At the DFT-PBEsol level, a TaVN2(11-20) slab (P-6m2) (t_film = 5.7 Å) shows a work function Φ of 4.22 eV.

According to PET-OMat-S (machine-learned potential), zinc-blende GaN (F-43m) has an E_form of -0.52 eV atom⁻¹. In the lab, GaN (P63mc) shows a formation enthalpy of -37.7 kcal/mol (N2 equilibrium pressure).

According to r²SCAN+D3(BJ), a sheet of alpha-AgF2 (Pbca) (1 layer) has a work function Φ of 7.26 eV.

At the revPBE level, a HfMoN2(11-20) slab (P-6m2) (t_film = 7.3 Å) (remark: doubtful: it includes the strain energy of another functional's geometry) shows a surface energy per unit area of 2.03 J m-2.

According to DFT-PBE, the (110) face of InN (indium(III) nitride) (F-43m) (t_film = 8.8 Å) (remark: doubtful: it includes the strain energy of another functional's geometry) has a surface energy per unit area of 1.32 J m-2.

According to DFT-PBEsol, a neutral vacancy on the C sublattice (next to 6 Ta) in ZrTa3C4 (Pm-3m) (32-atom supercell, referenced to the pure elements) has a formation enthalpy of 0.24 eV.

According to DFT-PBE, a L10 NiFe(101) slab (P4/mmm) (t_film = 8.2 Å) has a surface energy per unit area of 2.16 J m-2.

According to AM05, C incorporated on the N sublattice in Zr3N4 (zirconium(IV) nitride) (I41/amd) (site fraction 1/16) (remark: doubtful) has a total magnetic moment per cell of 0.393 Bohr magnetons and a maximum local spin moment of 0.174 Bohr magnetons.

According to DFT-r2SCAN, HfReSi (P-62m) has a DOS within ~0.2 eV of EF of 0.244 states/eV per atom.

According to DFT (LDA), Pb incorporated on the Ge sublattice (next to 4 Pd and 5 Pt) in PdPtGe (Cm) (site fraction 1/9) has a DOS within ~0.4 eV of EF of 0.224 states/eV per atom.

According to DFT-PBEsol, AlIn3N4 (P-43m) has a mean atomic volume of 14.0 A^3/atom.

At the DFT-PBE level, a rock-salt lutetium monoselenide(110) slab (Fm-3m) (t_film = 3.9 Å) shows a DOS within ~0.2 eV of EF of 0.981 states/eV per atom.

At the DFT-PBEsol level, a neutral P-on-Au antisite (next to 2 As and 1 P) in Sr4Au4AsPBi2 (Imm2) (24-atom cell) shows a mean outward displacement of first-shell atoms from the defect site of 0.177 Å and a max. displacement of host atoms of 0.236 Å.

According to WC, the (010) surface of PbCd4S5 (C2/m) (7.8 Å film) has an ionization energy of 4.92 eV.

At the DFT-PBEsol level, a B1 quicklime(001) slab (t_film = 9.6 Å) shows an E_vac − E_CBM of 1.09 eV. In the lab, CaO (Fm-3m) shows an electron affinity of 0.8 eV (approximate).

According to DFT-r2SCAN, a Ta2NbIr(110) slab (Fm-3m) (t_film = 6.8 Å) has a DOS within ~0.2 eV of EF of 0.884 states/eV per atom.